Computed values

Calculations on monolayer H-MoSTe (S–Mo–Te, S side down) stacked on monolayer WSe$_2$ in the AbA CbC configuration (site letters run upward, cations lowercase and anions uppercase, layers constrained to equal in-plane lattice constants) with rev-vdW-DF2 (remark: not checked against measurements) yield an electrostatic potential jump from the vacuum below to the vacuum above of 1290.3 mV, an interlayer shear mode (SM) frequency for rigid layers of 14.8 1/cm and a rigid-layer compressional mode frequency of 26.3 1/cm.